| formula | space group | theory | result |
|---|---|---|---|
| orthorhombic Ti2TaAl3 | Cmmm, #65 | HSE06 | theoretical band gap 0.0 eV |
| monoclinic Li2Au2SeS | C2/m, #12 | r²SCAN | theoretical smallest direct gap 1.757 eV |